First-principles data

* Tl3AsSe3 (R3m), +1.5% uniaxial strain along [1-100]: TPSS calculated direct gap E$_g$,dir 0.750 eV [measured: unstrained Tl3AsSe3 (R3m): band gap 1.3 eV]
* ordered Ba0.5Ca0.5InBi2 (Imma, No. 74): r²SCAN average volume per atom 33.4 Å^3/atom
* tetragonal Mg-In compound MgIn$_2$ (I4/mmm): MACE-MPA-0 (machine-learned potential) lowest zone-center optical phonon frequency (negative if imaginary) 46.52 cm-1
* davemaoite (CaSiO$_3$) (Pm$\bar{3}$m): AM05 calculated direct gap E$_g$,dir 5.048 eV
* orthorhombic HfAs$_2$ (hafnium arsenide) (Pnma): GGA-PBEsol calculated VBM–CBM gap 0.00 eV
* tetragonal Co$_3$Ir$_2$Si$_5$ (cobalt iridium silicide) (P4/mmm): r²SCAN+rVV10 DOS near E$_F$ (about ±0.2 eV) 0.309 states/eV per atom, spin polarization near the Fermi level -12.27 %, maximum local spin moment 0.907 μ_B
* tetragonal Cs$_2$TeCl$_4$Br$_2$ (I4/mmm): vdW-DF3-opt1 hole conductivity effective mass (directional harmonic mean) 1.370 mₑ
* rhombohedral LaYO$_3$ (lanthanum yttrium oxide) (R$\bar{3}$), -0.75% equibiaxial strain in (11$\bar{2}$0): HSE calculated VBM–CBM gap 5.50 eV
* In7NAs6 (R3m): MACE-MPA-0 (machine-learned potential) average volume per atom 27.6 Å^3/atom
* trigonal CdZn$_7$S$_7$Se (P3m1): HSE calculated direct gap E$_g$,dir 1.840 eV, median photon energy of the optical transitions 7.185 eV
* rhombohedral Cd-Rh-Al compound Cd$_2$RhAl$_3$ (R$\bar{3}$m), under 10 GPa pressure: r²SCAN+SOC average volume per atom 15.7 Å^3/atom
* Sn2BiNbO6 (R3), +4.5% uniaxial strain along [11-20], other dimensions held: rev-vdW-DF2 (remark: doubtful) effective mass of electrons 1.49 mₑ